Calculated properties

Q: What does r²SCAN-D4//ωB97X-D3(BJ) give for the reaction Nb(OH)3(g) + e⁻ → Nb(OH)2⁻(g) + OH(g) (remark: not checked against measurements; a ground state's spin is unsure)?
A: The 0 K thermochemical limit for the reaction is 4.02 eV.

Q: What does harmonic transition-state theory on optB88-vdW//rev-vdW-DF2 give for splitting of chemisorbed HCO into adsorbed CH and an oxygen adatom on Al-terminated Al3Ta(110) (remark: the same calculation in rev-vdW-DF2 missed its lab check on barriers)?
A: The log10(k_f/s⁻¹) at 200 °C is 12.8, the log10(k_f/s⁻¹) at 300 °C is 12.9, the log10(k_f/s⁻¹) at 400 °C is 12.9 and the log10(k_rev/s⁻¹) at 300 °C, per site at unit coverages is -2.9.

Task: estimate the r²SCAN+rVV10 result for the band of the antisymmetric deformation of SiH3 bonded to Si (4 modes per cell) at the reacting site after the step Si2H6(g) → SiH3* + SiH3* (at an adatom and the nearest rest atom (bare Si and bare Si)) on clean Si(111)-2×2 with adatoms (in-plane cell area of 1.5 nm²) (remark: the product may have lower forms).
Answer: harmonic frequency ω of the band's lowest-frequency mode 928 1/cm and highest harmonic frequency in the band 936 1/cm

Q: What does scalar-relativistic r²SCAN give for an isolated pair of neutral Br and Te atoms (lowest electronic state found)?
A: The HOMO energy at 0.3 Å is -4.01 eV, the HOMO energy at 0.35 Å is -2.58 eV, the HOMO energy at 0.4 Å is -2.05 eV, the HOMO energy at 0.45 Å is -3.20 eV, the HOMO energy at 0.5 Å is -2.99 eV and the HOMO energy at 0.6 Å is -3.59 eV.

Q: What does LAK with a full core hole on r²SCAN geometries give for an O atom (neighbours Ga at 1.82 Å (which has 4 O), Ga at 1.84 Å (5 O), Zn at 2.05 Å (5 O)) in a-In–Ga–Zn–O with cation ratio In:Ga:Zn = 1:2:1 (sample 3, generated by quenching, no defect introduced, smeared by 1 eV, energy axis anchored to the peak position measured for ZnO) (remark: such values missed their lab check; a learned potential made the glass)?
A: The photon energy at which the O K-edge absorption cross section first reaches 0.25 Mb is 532.36 eV, the normalized first moment of the O K-edge XAS spectrum over 528–548 eV is 539.02 eV, the energy of the 1st of 3 peaks in the oxygen K-edge X-ray absorption spectrum is 534.6 eV, the O K-edge XAS peak position (peak 2 of 3) is 538.7 eV and the energy position of peak 3 of 3 in the O K-edge absorption spectrum is 543.5 eV.

Task: estimate the transition-state theory on r²SCAN+rVV10 result for the etch step (*O)3SiF + Cl(g) → (*O)2SiClF + *O• (Cl• breaking the Si-O back bond, from the Si side) on α-cristobalite SiO2(101) with a surface F concentration of 4.9 × 10¹⁴ atoms/cm² (simulation cell of 1.63 nm²) (remark: this method missed its lab check on barriers; a lower path may exist; semilocal DFT tends to lower or remove radicals' barriers).
Answer: log10(k/s⁻¹) for barrier crossing from the adsorbed state at 25 °C -10.3 and log10(k/s⁻¹) for barrier crossing from the adsorbed state at 250 °C -0.5

Q: What does scalar-relativistic r²SCAN give for an isolated neutral Cr–As atom pair (lowest-energy electronic solution found)?
A: The HOMO energy at 1.2 Å is -3.95 eV, the HOMO energy at 1.3 Å is -3.76 eV, the HOMO energy at 1.4 Å is -3.89 eV, the HOMO energy at 1.5 Å is -4.41 eV, the HOMO energy at 1.6 Å is -4.81 eV and the HOMO energy at 1.8 Å is -5.13 eV.

Q: What does ωB97M-V//ωB97X-D3(BJ) give for the gas-phase dissociative ionization e⁻ + V(iPr)Cl3 → VCl3 + iPr⁺ + 2 e⁻ (remark: not checked against measurements)?
A: The 0 K thermochemical limit for the reaction is 8.78 eV.